* bismuth-doped ZrO2 in the polar Pca2_1 phase, Bi on 18.8% of cation sites with compensating V_O on 4.69% of O sites, stress-free, one quasi-random Zr26Bi6O61 cell, uniform polarization reversal through the tetragonal structure: HSE06 on r2SCAN+rVV10 geometries (remark: not checked against measurements; a more distorted form of the stress-free polar phase is lower; the tetragonal structure is distorted; the reversed state isn't stable) barrier for reaching the tetragonal structure 26.0 meV per formula unit
* isolated Co atom on substrate-free 1H-WS2 single layer with a same-side S vacancy pair on nearest-neighbour sites of the upper face, where it lands from below: r2SCAN+rVV10 (remark: this method missed its lab check) height above the mid-plane of the sheet -2.60 angstrom